DFT results

r2SCAN+rVV10 predicts that the cesium vanadium sulfide CsVS₃ (space group P1̄) has a density-of-states mass of conduction electrons of 7.8 mₑ, an effective density of states in the conduction band at 300 K of 5.5e+20 per cm³, a gap to the next-higher conduction band in the same spin channel of 0.02 eV, an effective mass of a hole (m*h) of 2.2 mₑ, a density of states effective mass of holes of 3.5 mₑ and an effective density of states for holes at T = 300 K of 1.7e+20 per cm³.
r2SCAN+U+rVV10 predicts that the manganese indium bromide MnIn₂Br₄ (space group Fddd) has a density-of-states mass of conduction electrons of 1.8 mₑ, an effective density of states in the conduction band at 300 K of 6.1e+19 per cm³, a gap to the next-higher conduction band in the same spin channel of 0.01 eV, an effective mass of a hole (m*h) of 3.3 mₑ, a density of states effective mass of holes of 4.4 mₑ and an effective density of states for holes at T = 300 K of 2.3e+20 per cm³.
r2SCAN predicts that CuCoGeS4 (space group Imma) has a density-of-states mass of conduction electrons of 0.46 mₑ, an effective density of states in the conduction band at 300 K of 7.8e+18 per cm³, an energy separation between the two lowest conduction bands of 0.50 eV, an effective mass of a hole (m*h) of 1.2 mₑ, a density of states effective mass of holes of 2.6 mₑ and an effective density of states for holes at T = 300 K of 1e+20 per cm³.
r2SCAN+rVV10 predicts that C22H17As (space group P21) has a density-of-states mass of conduction electrons of 8.2 mₑ, an effective density of states in the conduction band at 300 K of 5.9e+20 per cm³, an energy separation between the two lowest conduction bands of 0.00 eV, an effective mass of a hole (m*h) of 19 mₑ, a density of states effective mass of holes of 9.8 mₑ and an effective density of states for holes at T = 300 K of 7.7e+20 per cm³.
r2SCAN gives the lanthanum manganese iron sulfide La₃MnFeS₇ (space group P6₃) a density-of-states mass of conduction electrons of 22 mₑ, an effective density of states in the conduction band at 300 K of 2.6e+21 per cm³, a gap to the next-higher conduction band in the same spin channel of 0.00 eV, an effective mass of a hole (m*h) of 6.2 mₑ, a density of states effective mass of holes of 9.4 mₑ and an effective density of states for holes at T = 300 K of 7.2e+20 per cm³.
r2SCAN+rVV10 gives Ba₄AsI₅ (space group C2/m) a density-of-states mass of conduction electrons of 0.89 mₑ, an effective density of states in the conduction band at 300 K of 2.1e+19 per cm³, an energy separation between the two lowest conduction bands of 0.37 eV, an effective mass of a hole (m*h) of 3.0 mₑ, a density of states effective mass of holes of 4.9 mₑ and an effective density of states for holes at T = 300 K of 2.7e+20 per cm³.
r2SCAN+U predicts that the vanadium tungsten oxide V₅W₃O₂₀ (space group P1) has a density-of-states mass of conduction electrons of 6.3 mₑ, an effective density of states in the conduction band at 300 K of 4e+20 per cm³, a gap to the next-higher conduction band in the same spin channel of 0.64 eV, an energy separation to the opposite-spin conduction band minimum of 0.05 eV, an effective mass of a hole (m*h) of 4.3 mₑ and a density of states effective mass of holes of 2.5 mₑ.
r2SCAN+U+rVV10 predicts that the zinc manganese oxide ZnMn₃O₇ (space group R3̄) has a density-of-states mass of conduction electrons of 3.0 mₑ, an effective density of states in the conduction band at 300 K of 1.3e+20 per cm³, a gap to the next-higher conduction band in the same spin channel of 0.04 eV, an energy separation to the opposite-spin conduction band minimum of 0.59 eV, an effective mass of a hole (m*h) of 7.4 mₑ and a density of states effective mass of holes of 7.5 mₑ.
r2SCAN gives pyrite-type CdS2 (space group Pa-3) a density-of-states mass of conduction electrons of 2.4 mₑ, an effective density of states in the conduction band at 300 K of 9.2e+19 per cm³, an energy separation between the two lowest conduction bands of 0.64 eV, an effective mass of a hole (m*h) of 0.58 mₑ, a density of states effective mass of holes of 1.5 mₑ and an effective density of states for holes at T = 300 K of 4.6e+19 per cm³.
r2SCAN predicts that the cesium nickel hydride Cs₂NiH₆ (space group Fm3̄m) has a density-of-states mass of conduction electrons of 2.7 mₑ, an effective density of states in the conduction band at 300 K of 1.1e+20 per cm³, an energy separation between the two lowest conduction bands of 1.31 eV and an energy separation ΔE to the next valence band of 0.00 eV.
r2SCAN+rVV10 gives SnSbBS₄ (space group P2₁) a density-of-states mass of conduction electrons of 0.99 mₑ, an effective density of states in the conduction band at 300 K of 2.5e+19 per cm³, an energy separation between the two lowest conduction bands of 0.46 eV, an effective mass of a hole (m*h) of 1.6 mₑ, a density of states effective mass of holes of 2.6 mₑ and an effective density of states for holes at T = 300 K of 1.1e+20 per cm³.
r2SCAN+rVV10 gives the cesium lithium strontium bromide Cs₂LiSrBr₅ (space group Cmc2₁) a density-of-states mass of conduction electrons of 0.42 mₑ, an effective density of states in the conduction band at 300 K of 6.9e+18 per cm³, an energy separation between the two lowest conduction bands of 0.10 eV, an effective mass of a hole (m*h) of 8.0 mₑ, a density of states effective mass of holes of 6.8 mₑ and an effective density of states for holes at T = 300 K of 4.4e+20 per cm³.
r2SCAN+rVV10 gives Cs₂LiPS₄ (space group P1̄) a density-of-states mass of conduction electrons of 2.5 mₑ, an effective density of states in the conduction band at 300 K of 1e+20 per cm³, an energy separation between the two lowest conduction bands of 0.05 eV, an effective mass of a hole (m*h) of 3.7 mₑ, a density of states effective mass of holes of 8.4 mₑ and an effective density of states for holes at T = 300 K of 6.1e+20 per cm³.
r2SCAN+U predicts that the magnesium nickel cobalt oxide Mg₁₄NiCoO₁₆ (space group P4/mmm) has a density-of-states mass of conduction electrons of 21 mₑ, an effective density of states in the conduction band at 300 K of 2.4e+21 per cm³, a gap to the next-higher conduction band in the same spin channel of 0.36 eV, an effective mass of a hole (m*h) of 15 mₑ, a density of states effective mass of holes of 14 mₑ and an effective density of states for holes at T = 300 K of 1.3e+21 per cm³.
r2SCAN gives the sodium plutonium sulfide Na₅PuS₅ (space group C2/m) a density-of-states mass of conduction electrons of 26 mₑ, an effective density of states in the conduction band at 300 K of 3.3e+21 per cm³, a gap to the next-higher conduction band in the same spin channel of 0.02 eV, an effective mass of a hole (m*h) of 5.7 mₑ, a density of states effective mass of holes of 10 mₑ and an effective density of states for holes at T = 300 K of 8.4e+20 per cm³.
r2SCAN+rVV10 gives the Cs-Pd-Bi compound Cs₂PdBi₂ (space group Cmcm) a density-of-states mass of conduction electrons of 1.1 mₑ, an effective density of states in the conduction band at 300 K of 2.8e+19 per cm³, an energy separation between the two lowest conduction bands of 0.09 eV, an effective mass of a hole (m*h) of 1.6 mₑ, a density of states effective mass of holes of 4.7 mₑ and an effective density of states for holes at T = 300 K of 2.6e+20 per cm³.
r2SCAN+U predicts that the potassium barium molybdenum fluoride KBaMoF₆ (space group P3̄1c) has a density-of-states mass of conduction electrons of 0.61 mₑ, an effective density of states in the conduction band at 300 K of 1.2e+19 per cm³, a gap to the next-higher conduction band in the same spin channel of 0.17 eV, an energy separation to the opposite-spin conduction band minimum of 0.00 eV, a density of states effective mass of holes of 18 mₑ and an effective density of states for holes at T = 300 K of 1.8e+21 per cm³.
r2SCAN predicts that the calcium niobium nitride Ca₂NbN₃ (space group C2/c) has a density-of-states mass of conduction electrons of 0.99 mₑ, an effective density of states in the conduction band at 300 K of 2.5e+19 per cm³, an energy separation between the two lowest conduction bands of 0.56 eV, an effective mass of a hole (m*h) of 0.64 mₑ, a density of states effective mass of holes of 0.83 mₑ and an effective density of states for holes at T = 300 K of 1.9e+19 per cm³.
r2SCAN gives the calcium scandium selenide CaSc₂Se₄ (space group Cmcm) a density-of-states mass of conduction electrons of 0.78 mₑ, an effective density of states in the conduction band at 300 K of 1.7e+19 per cm³, an energy separation between the two lowest conduction bands of 0.06 eV, an effective mass of a hole (m*h) of 0.63 mₑ, a density of states effective mass of holes of 0.72 mₑ and an effective density of states for holes at T = 300 K of 1.5e+19 per cm³.
r2SCAN+rVV10 predicts that FrCdP (space group P4/nmm) has a density-of-states mass of conduction electrons of 0.38 mₑ, an effective density of states in the conduction band at 300 K of 5.9e+18 per cm³, an energy separation between the two lowest conduction bands of 0.07 eV, an effective mass of a hole (m*h) of 0.60 mₑ, a density of states effective mass of holes of 2.3 mₑ and an effective density of states for holes at T = 300 K of 8.8e+19 per cm³.
r2SCAN+rVV10 gives TlYTe2 (space group R-3m) a density-of-states mass of conduction electrons of 3.0 mₑ, an effective density of states in the conduction band at 300 K of 1.3e+20 per cm³, an energy separation between the two lowest conduction bands of 0.51 eV, an effective mass of a hole (m*h) of 0.22 mₑ, a density of states effective mass of holes of 0.22 mₑ and an effective density of states for holes at T = 300 K of 2.6e+18 per cm³.
r2SCAN predicts that Al2Si2O7 (space group C2/c) has a density-of-states mass of conduction electrons of 0.44 mₑ, an effective density of states in the conduction band at 300 K of 7.3e+18 per cm³, an energy separation between the two lowest conduction bands of 2.10 eV, an effective mass of a hole (m*h) of 4.2 mₑ, a density of states effective mass of holes of 5.6 mₑ and an effective density of states for holes at T = 300 K of 3.3e+20 per cm³.
r2SCAN+rVV10 gives C₃H₈N₄O₂ (space group P2₁/c) a density-of-states mass of conduction electrons of 9.2 mₑ, an effective density of states in the conduction band at 300 K of 7e+20 per cm³, an energy separation between the two lowest conduction bands of 0.00 eV, an effective mass of a hole (m*h) of 4.1 mₑ, a density of states effective mass of holes of 5.7 mₑ and an effective density of states for holes at T = 300 K of 3.4e+20 per cm³.
r2SCAN gives the cerium yttrium titanium nitride Ce₂YTiN₅ (space group Cmc2₁) a density-of-states mass of conduction electrons of 7.2 mₑ, an effective density of states in the conduction band at 300 K of 4.9e+20 per cm³, an energy separation between the two lowest conduction bands of 0.00 eV, an effective mass of a hole (m*h) of 2.2 mₑ, a density of states effective mass of holes of 2.9 mₑ and an effective density of states for holes at T = 300 K of 1.3e+20 per cm³.